Computed values

| Compound | Case | Functional | Remark | Result |
|---|---|---|---|---|
| non-crystalline In–Ga–Zn oxide with [In]:[Ga]:[Zn] = 3:1:1 | In atom (bonded to 4 O; to 5 O without the defect; 2.43 Å from the defect) at an O vacancy (charge 0; the missing O was bonded to 4 In; nearest metals In at 1.8 Å, In at 2.1 Å, In at 2.4 Å, In at 2.6 Å and In at 3.8 Å) | HSE06 on r²SCAN geometries | such values missed their lab check, which had only other elements; a learned potential made the glass | ¹¹⁵In C_Q -341 MHz |
| amorphous In-Zn mixed oxide with a molar In-to-Zn ratio of 5:1 | In atom (bonded to 5 O; 3.86 Å from the defect) at an O vacancy holding two H (charge +2; as one H on metal and a hydroxyl; the missing O was bonded to 3 In; nearest metals In at 2.0 Å, In at 2.3 Å, In at 2.7 Å, Zn at 2.8 Å and In at 3.5 Å) | LAK on r²SCAN geometries | such values missed their lab check, which had only other elements; a learned potential made the glass | ¹¹⁵In C_Q 124 MHz |
| amorphous In-Zn mixed oxide with a molar In-to-Zn ratio of 2:1 | In atom (bonded to 6 O at 2.10 to 2.24 Å), defect-free quenched configuration #8 | HSE06 on r²SCAN geometries | such values missed their lab check, which had only other elements; a learned potential made the glass | ¹¹⁵In C_Q 194 MHz |
| amorphous In-Ga mixed oxide with a molar In-to-Ga ratio of 2:1 | In atom (bonded to 6 O; 3.92 Å from the defect) at an O vacancy (charge 0; the missing O was bonded to 2 In and 1 Ga; nearest metals Ga at 1.6 Å, In at 1.9 Å, In at 2.6 Å, Ga at 3.1 Å and In at 3.6 Å) | r2SCAN | such values missed their lab check, which had only other elements; a learned potential made the glass | ¹¹⁵In C_Q -204 MHz; electric field gradient asymmetry parameter 0.39 |
| amorphous In-Ga-Zn oxide (In:Ga:Zn = 3:2:1) | In atom (bonded to 5 O; to 6 O without the defect; 3.97 Å from the defect) at an O vacancy holding one H (charge +1; as H on metal; the missing O was bonded to 1 In, 1 Ga and 2 Zn; nearest metals In at 2.0 Å, Zn at 2.1 Å, Zn at 2.3 Å, Ga at 2.5 Å and In at 3.6 Å) | LAK on r²SCAN geometries | such values missed their lab check, which had only other elements; a learned potential made the glass; includes a lasting rearrangement of the glass; the sign means little, as η is near 1 | ¹¹⁵In C_Q 97 MHz |
| non-crystalline In–Ga–Zn oxide with [In]:[Ga]:[Zn] = 10:1:1 | In atom (bonded to 6 O; 2.67 Å from the defect) at interstitial H (charge +1; as a hydroxyl; nearest metals In at 2.6 Å, Ga at 2.7 Å, In at 2.7 Å, In at 3.3 Å and In at 3.4 Å) | r2SCAN | such values missed their lab check, which had only other elements; a learned potential made the glass; includes a lasting rearrangement of the glass | ¹¹⁵In C_Q -87 MHz; electric field gradient asymmetry parameter 0.84 |
| amorphous In-Ga-Zn oxide (In:Ga:Zn = 5:1:3) | In atom (bonded to 6 O at 2.18 to 2.36 Å), defect-free, quenched sample 6 | HSE06 on r²SCAN geometries | such values missed their lab check, which had only other elements; a learned potential made the glass | ¹¹⁵In C_Q -183 MHz |
| non-crystalline In–Ga–Zn oxide with [In]:[Ga]:[Zn] = 2:3:1 | In atom (bonded to 5 O; 3.11 Å from the defect) at interstitial H (charge +1; as a hydroxyl; nearest metals Ga at 2.4 Å, Ga at 2.5 Å, In at 2.7 Å, Ga at 2.9 Å and Ga at 3.0 Å) | HSE06 on r²SCAN geometries | such values missed their lab check, which had only other elements; a learned potential made the glass | ¹¹⁵In C_Q 216 MHz |
| amorphous In-Zn mixed oxide with a molar In-to-Zn ratio of 1:2 | In atom (bonded to 5 O; 3.40 Å from the defect) at interstitial H (charge -1; as H on metal; nearest metals Zn at 1.6 Å, Zn at 1.8 Å, Zn at 2.5 Å, In at 2.9 Å and Zn at 3.3 Å) | r2SCAN | such values missed their lab check, which had only other elements; a learned potential made the glass; usually not the lowest form at this charge | ¹¹⁵In C_Q 115 MHz; electric field gradient asymmetry parameter 0.38 |
| non-crystalline In–Ga–Zn oxide with [In]:[Ga]:[Zn] = 1:2:1 | In atom (bonded to 6 O; 3.98 Å from the defect) at an O vacancy with one H 2.3 Å away (charge -1; as H on metal; the missing O was bonded to 1 In, 2 Ga and 1 Zn; the metals nearest to the vacant site are Ga at 1.6 Å, In at 1.7 Å, Ga at 2.5 Å, Zn at 2.6 Å and In at 3.7 Å) | r2SCAN | such values missed their lab check, which had only other elements; a learned potential made the glass; metals trap two of the electrons, and in HSE06 such forms are almost never as stable as charge +1; the sign means little, as η is near 1 | ¹¹⁵In C_Q 285 MHz; electric field gradient asymmetry parameter 0.93 |
| non-crystalline In–Ga–Zn oxide with [In]:[Ga]:[Zn] = 4:1:1 | In atom (bonded to 6 O; 3.91 Å from the defect) at an O vacancy holding two H (charge +2; as one H on metal and a hydroxyl; the missing O was bonded to 4 In; nearest metals In at 2.1 Å, In at 2.3 Å, In at 2.5 Å, In at 2.6 Å and Ga at 3.3 Å) | LAK on r²SCAN geometries | such values missed their lab check, which had only other elements; a learned potential made the glass | ¹¹⁵In C_Q -212 MHz |
| amorphous In-Ga mixed oxide with a molar In-to-Ga ratio of 1:2 | In atom (bonded to 6 O; 3.86 Å from the defect) at an O vacancy (charge +2; the missing O was bonded to 1 In and 2 Ga; nearest metals In at 2.1 Å, Ga at 2.2 Å, Ga at 2.4 Å, Ga at 3.0 Å and Ga at 3.7 Å) | HSE06 on r²SCAN geometries | such values missed their lab check, which had only other elements; a learned potential made the glass; includes a lasting rearrangement of the glass | ¹¹⁵In C_Q -161 MHz |
| amorphous In-Ga-Zn oxide (In:Ga:Zn = 5:1:6) | In atom (bonded to 5 O; 2.65 Å from the defect) at an O vacancy holding one H (charge -1; as H on metal; the missing O was bonded to 3 In and 1 Zn; nearest metals Zn at 1.7 Å, In at 1.9 Å, In at 2.7 Å, Zn at 3.1 Å and In at 3.2 Å) | HSE06 on r²SCAN geometries | such values missed their lab check, which had only other elements; a learned potential made the glass; metals trap two of the electrons, and in HSE06 such forms are almost never as stable as charge +1 | ¹¹⁵In C_Q -123 MHz |
| amorphous In-Ga oxide (In:Ga = 3:1) | In atom (bonded to 5 O; 3.62 Å from the defect) at interstitial H (charge +1; as a hydroxyl; nearest metals Ga at 2.4 Å, In at 2.6 Å, In at 2.7 Å, In at 2.8 Å and In at 3.1 Å) | LAK on r²SCAN geometries | such values missed their lab check, which had only other elements; a learned potential made the glass | ¹¹⁵In C_Q 299 MHz |
| amorphous In-Ga mixed oxide with a molar In-to-Ga ratio of 1:1 | In atom (bonded to 5 O; 3.50 Å from the defect) at an O vacancy with one H 2.1 Å away (charge -1; as H on metal; the missing O was bonded to 1 In and 2 Ga; the metals nearest to the vacant site are Ga at 1.4 Å, In at 1.7 Å, Ga at 2.5 Å, Ga at 3.4 Å and Ga at 3.4 Å) | LAK on r²SCAN geometries | such values missed their lab check, which had only other elements; a learned potential made the glass; the structure isn't a minimum in HSE06; metals trap two of the electrons, and in HSE06 such forms are almost never as stable as charge +1 | ¹¹⁵In C_Q 119 MHz |
| non-crystalline In–Ga–Zn oxide with [In]:[Ga]:[Zn] = 2:1:3 | In atom (bonded to 6 O; 3.94 Å from the defect) at interstitial H (charge -1; as H on metal; nearest metals Zn at 1.7 Å, Zn at 1.8 Å, Zn at 1.9 Å, Ga at 3.5 Å and In at 3.5 Å) | HSE06 on r²SCAN geometries | such values missed their lab check, which had only other elements; a learned potential made the glass; usually not the lowest form at this charge; includes a lasting rearrangement of the glass | ¹¹⁵In C_Q 184 MHz |
| amorphous In-Ga mixed oxide with a molar In-to-Ga ratio of 1:5 | In atom (bonded to 6 O; 2.93 Å from the defect) at interstitial H (charge +1; as a hydroxyl; nearest metals Ga at 2.3 Å, In at 2.6 Å, Ga at 2.7 Å, In at 2.9 Å and In at 2.9 Å) | r2SCAN | such values missed their lab check, which had only other elements; a learned potential made the glass | ¹¹⁵In C_Q 104 MHz; electric field gradient asymmetry parameter 0.52 |
| amorphous In-Zn oxide (In:Zn = 1:1) | In atom (bonded to 5 O at 2.10 to 2.22 Å) (the lower in coupling of 2 such), defect-free, quenched sample 7 | HSE06 on r²SCAN geometries | such values missed their lab check, which had only other elements; a learned potential made the glass; the sign means little, as η is near 1 | ¹¹⁵In C_Q 191 MHz |
| amorphous In2O3 | In atom (bonded to 6 O; 3.37 Å from the defect) at an O vacancy (charge +2; the missing O was bonded to 3 In; nearest metals In at 2.0 Å, In at 2.1 Å, In at 2.2 Å, In at 3.4 Å and In at 3.6 Å) | LAK on r²SCAN geometries | such values missed their lab check, which had only other elements; a learned potential made the glass | ¹¹⁵In C_Q -232 MHz |
| low-density non-crystalline InGaZnO4 (mass density 5.53 g/cm³) | In atom (bonded to 5 O and 1 H; to 5 O without the defect; 2.11 Å from the defect) at an O vacancy holding two H (charge 0; as two H on metals; the missing O was bonded to 3 In and 1 Ga; nearest metals Ga at 1.9 Å, In at 2.3 Å, In at 2.4 Å, In at 2.8 Å and Zn at 3.3 Å) | r2SCAN | such values missed their lab check, which had only other elements; a learned potential made the glass; includes a lasting rearrangement of the glass | ¹¹⁵In C_Q 272 MHz; electric field gradient asymmetry parameter 0.60 |
| amorphous In-Ga-Zn oxide (In:Ga:Zn = 2:1:1) | In atom (bonded to 6 O at 2.11 to 2.43 Å), defect-free, quenched sample 8 | HSE06 on r²SCAN geometries | such values missed their lab check, which had only other elements; a learned potential made the glass | ¹¹⁵In C_Q -279 MHz |